We ran r2SCAN on AgCaCoH6 (F-43m) and found that its hole mass (harmonic mean over directions) is 1.512 m_e.
When Rb2LiIrBr6 (P-3m1, No. 164) is calculated with r2SCAN+SOC (remark: doubtful), the hole mass (harmonic mean over directions) is 7.803 m_e.
When barium orthostannate (Fddd, No. 70) is calculated with PBEsol (remark: doubtful), the hole mass (harmonic mean over directions) is 1.807 m_e.
When Mg2SnGeAs3P (P1, No. 1) is calculated with r2SCAN, the hole mass (harmonic mean over directions) is 0.240 m_e, the highest zone-centre vibration of the computed cell is 355.4 cm⁻¹ and the energy of mixing from Mg2SnGeP4 and Mg2SnGeAs4 in the I-4 structure is 1.856 meV/atom.